DFT results

Task: estimate the DFT (r2SCAN) result for orthorhombic SrCo$_{2}$O$_{3}$ (Cmmm, orthorhombic).
Answer: atomic volume 13.0 Å3/atom

Q: What does hybrid DFT (HSE06) give for tetragonal Hf$_{3}$Ti$_{2}$N$_{5}$ (I4/mmm, tetragonal)?
A: The calculated bandgap is 0.00 eV.

Task: estimate the WC result for monoclinic Y$_{6}$TaNbO$_{14}$ (C2, monoclinic) (remark: doubtful: it includes the strain energy of another functional's geometry).
Answer: ΔH$_{f}$ -3.48 eV atom⁻¹

Q: What does HSE06+D3(BJ) give for a sheet of OsO2Cl2 (I4/mmm) (3 layers) (remark: doubtful)?
A: The maximum local spin moment is 0.474 μ_B.